Cs2NaCrI6 (P-3m1)
functional: r2SCAN+rVV10
average volume per atom: 41 A^3/atom